rev-vdW-DF2 predicts that CH2C(O)CHC(CH2)O adsorbed on Mo(111) has a closest C(ads)–Mo(surf) contact of 2.30 angstrom, a closest O(ads)–Mo(surf) contact of 1.98 angstrom, a longest C-C bond length in the adsorbate of 1.47 angstrom and a max. C-O bond length (adsorbate) of 1.34 angstrom.